Crystal  Symmetry  System  Method  Remark  Result
diamond cubic elemental silicon  -  interstitial oxygen, charge 0, C2 symmetry, local vibrational mode: the 2nd highest of 2, mostly of atoms other than the defect's O  RPBE at r²SCAN's lattice  -  harmonic vibrational frequency (64-site supercell, single k-point) 603 cm^-1
otherwise H-terminated Ge(001)-2×1  -  band of the antisymmetric deformation of SiH3 bonded to Ge (4 modes per cell) at the reacting site after the step Si2H6(g) → SiH3* + SiH3* (at the two atoms of one dimer (bare Ge and bare Ge)), 2.6 nm² cell  rev-vdW-DF2  the product may have lower forms  intensity-weighted centroid of the harmonic frequencies 903 cm^-1
α-cristobalite SiO2(101) with a surface NH2 density of 4.9 nm⁻²  -  band of the C-C stretch of CH3 bonded to C (mixed with the N-C stretch of CH3 bonded to N; 2 modes per cell) at the reacting site after the step N-H* + Hf(NEtMe)4 → N-Hf(NEtMe)3* + HNEtMe, 1.6 nm² cell  rev-vdW-DF2  such values missed their lab check in r2SCAN+rVV10; one of several forms of this termination; the product may have lower forms  intensity-weighted centroid of the harmonic frequencies 999 cm^-1
4H-carborundum  P6_3mc  pair made of a carbon self-interstitial and a gallium-for-silicon substitution, 4H polytype, charge +1, Cs symmetry, local vibrational mode: the only one, mainly a stretch of C-C  DFT-r2SCAN  -  harmonic vibrational frequency 1852 cm^-1; harmonic wavenumber ν̃ with the defect's carbon-12 atom replaced by carbon-13 1815 cm^-1; wavenumber ν̃ in the harmonic approximation (C-13 replacing one C-12 atom 1.25 Å away from the defect's C) 1817 cm^-1
monoclinic HfO2  P21/c  Si on Hf's site next to Sn on Hf's site, charge +1, C1 symmetry, local vibrational mode: the 3rd highest of 3, mainly a stretch of O-Si  PBEsol at r²SCAN's lattice  its lab check passed, but had no case like this; may lie within the host's longitudinal optical band  harmonic vibrational frequency 823 cm^-1
β-trisilicon tetranitride  P6_3/m  pair made of a phosphorus-for-silicon substitution and a carbon-for-nitrogen substitution, charge 0, C1 symmetry, local vibrational mode: the highest of 2  PBEsol at r²SCAN's lattice  may lie within the host's longitudinal optical band  harmonic vibrational frequency 1152 cm^-1
gaseous SbHBr  -  name: bromohydridoantimony  ωB97X-D3(BJ)  -  ω_harm (mode 1 of 3, numbered by increasing wavenumber) 273 cm^-1; ω_harm (mode 2 of 3, numbered by increasing wavenumber) 638 cm^-1; ω_harm (mode 3 of 3, numbered by increasing wavenumber) 1997 cm^-1
2H-tungsten(IV) selenide  -  pair made of a tantalum-for-tungsten substitution and a nitrogen-for-selenium substitution, 2H polytype, at the measured lattice, charge -1, Cs symmetry, local vibrational mode: the highest of 4  RPBE  -  harmonic vibrational frequency 582 cm^-1
wurtzite gallium(III) nitride  -  pair made of interstitial hydrogen and an arsenic-for-nitrogen substitution, charge +1, Cs symmetry, local vibrational mode: the 3rd highest of 4, a bend or wag of H across its bond to N  HSE06 at r²SCAN's lattice  -  harmonic vibrational frequency (72-site supercell, single k-point) 807 cm^-1
pristine Co(0001) slab  -  band of the in-plane vibration of H bonded to three Co (the higher in wavenumber of 2 such; one mode per cell) at the reacting site after the step EtSH → SEt* + H* (EtSH dissociates at a bond to H), 0.8 nm² cell  rev-vdW-DF2  such values missed their lab check in r2SCAN+rVV10; the product may have lower forms  harmonic frequency 885 cm^-1
gaseous AsBr3⁺  -  doublet, cation of: arsenic tribromide  ωB97X-D3(BJ)  -  ω_harm (mode 1 of 6, numbered by increasing wavenumber) 96 cm^-1; ω_harm (mode 2 of 6, numbered by increasing wavenumber) 96 cm^-1; ω_harm (mode 3 of 6, numbered by increasing wavenumber) 131 cm^-1; ω_harm (mode 4 of 6, numbered by increasing wavenumber) 293 cm^-1; ω_harm (mode 5 of 6, numbered by increasing wavenumber) 370 cm^-1; ω_harm (mode 6 of 6, numbered by increasing wavenumber) 370 cm^-1
monoclinic zirconium oxide  -  oxygen self-interstitial, charge 0, at a 3-fold site of O, C1 symmetry, local vibrational mode: the only one, mainly a stretch of O-O  PBEsol at r²SCAN's lattice  its lab check passed, but had no case like this  harmonic vibrational frequency 925 cm^-1
F-covered amorphous Al2O3 (7.2 F nm⁻²)  -  band of the antisymmetric Al-F stretch of F bonded to two Al (mixed with the motion of the slab's own bonds; one mode per cell), 1.1 nm² cell  DFT-PBEsol  such values missed their lab check in r2SCAN+rVV10; one small patch, and a learned potential made the glass; less sure, as it couples to atoms that were held  harmonic frequency 561 cm^-1
gaseous GaH2F⁻  -  doublet, anion of: fluorodihydridogallium  ωB97X-D3(BJ)  -  ω_harm (mode 1 of 6, numbered by increasing wavenumber) 514 cm^-1; ω_harm (mode 2 of 6, numbered by increasing wavenumber) 532 cm^-1; ω_harm (mode 3 of 6, numbered by increasing wavenumber) 618 cm^-1; ω_harm (mode 4 of 6, numbered by increasing wavenumber) 706 cm^-1; ω_harm (mode 5 of 6, numbered by increasing wavenumber) 1702 cm^-1; ω_harm (mode 6 of 6, numbered by increasing wavenumber) 1704 cm^-1
H-covered In0.5Ga0.5P(001)-2×2  -  gain peak (mostly the scissor of PH2 bonded to P) in the infrared difference spectrum (after less before, reacting groups only, field normal to the surface, 20 cm-1 line width) of the step PH3(g) + H* → PH2* + H2(g) (at a surface P atom; with one H on each dimer), 1.3 nm² cell  r²SCAN+rVV10  the product may have lower forms  harmonic frequency 1092 cm^-1
clean AlN(10-10)  -  band of the bend of NH bonded to three Al (2 modes per cell) at the reacting site after the step N2H4(g) → N2H3* + H* (at two bonded surface atoms (bare Al and bare N)), 1.2 nm² cell  rev-vdW-DF2  the product may have lower forms  intensity-weighted centroid of the harmonic frequencies 870 cm^-1